Simulation summary

Task: estimate the DFT (r2SCAN) result for VTaC2 (vanadium tantalum carbide) [P-6m2, hexagonal].
Answer: lowest optical phonon frequency at Γ (imaginary shown as negative) 252.2 cm^-1